DFT results

When ScHfRuCu (P4mm) is calculated with r2SCAN, the avg. Bader vol. (Sc) is 10.9 Å3, the avg. Bader vol. (Hf) is 13.8 Å3, the avg. Bader vol. (Ru) is 23.0 Å3 and the avg. Bader vol. (Cu) is 19.8 Å3.

When Sc6Sn2N (Fm-3m, no. 225) is calculated with r2SCAN, the minimum scandium–nitrogen bond distance d_min is 2.23 Å and the minimum scandium–tin bond distance d_min is 3.17 Å.

We ran r²SCAN+rVV10 on 3R-Ta2CS2 (R-3m) and found that its zz component of the S electric-field-gradient tensor in its principal axis system is -1.67 ×10²¹ V/m², its asymmetry parameter η of the S EFG tensor is 0.00, its magnitude of the S quadrupole coupling constant is 2.81 MHz and its max. NQR freq. (S) is 1.40 MHz.

When ordered CaIn0.75Al0.25 (P4/mmm, no. 123) is calculated with r2SCAN, the volume-normalised absorption cross-section of a small spherical particle in water over 400–700 nm is 22 μm²/μm³ and the volume-normalised absorption cross-section of a small spherical particle in water over 700–1350 nm is 6.5 μm²/μm³.

When BaRhSn (P2_13, no. 198) is calculated with r2SCAN, the Sn 5p PDOS per atom integrated over occupied states is 3.0 and the occupied Sn 5p band centre relative to EF is -2.27 eV.

When Tl2Cu3CrF12 (C2/m, no. 12) is calculated with r²SCAN+U, the minimum chromium–fluorine bond distance d_min is 1.81 Å, the minimum copper–fluorine bond distance d_min is 1.90 Å and the minimum thallium–fluorine bond distance d_min is 2.80 Å.

When Sr2Mg4Au3In (P-4m2, no. 115) is calculated with r2SCAN, the incompressibility is 50 GPa.

We ran r2SCAN on La5NiZn2 (Pbam, no. 55) and found that its E_form is -0.22 eV/atom.

We ran r2SCAN on CuNiSbSe3 (P2_12_12_1, no. 19) and found that its avg. Bader vol. (Cu) is 14.4 Å3, its avg. Bader vol. (Ni) is 13.6 Å3, its avg. Bader vol. (Sb) is 25.3 Å3 and its avg. Bader vol. (Se) is 25.2 Å3.

When CsBr2 (I4/mmm, no. 139) is calculated with r²SCAN+rVV10, the E_form is -1.39 eV/atom.

When Sr3LaFe2Ta2O12 (P1, no. 1) is calculated with r²SCAN+U, the C24 is -2.7 GPa, the C25 is -9.1 GPa, the C26 is -7.4 GPa, the C34 is -13.3 GPa, the C35 is 7.1 GPa and the C36 is -8.3 GPa.

When SrAuAs (P6_3/mmc, no. 194) is calculated with r2SCAN, the Au 5d PDOS per atom integrated over occupied states is 9.7, the occupied Au 5d band centre relative to EF is -5.37 eV, the As 4s PDOS per atom integrated over occupied states is 1.8, the occupied As 4s band centre relative to EF is -11.59 eV, the As 4p PDOS per atom integrated over occupied states is 4.4 and the occupied As 4p band centre relative to EF is -3.37 eV.